## Sn₂Cd₃MgO₆ [Pm, monoclinic], neutral Cd-on-Sn antisite (CdSn) (site 2 of 2), 24-atom supercell, referenced to the pure elements
r2SCAN+D3(BJ) results
formation enthalpy: 1.55 eV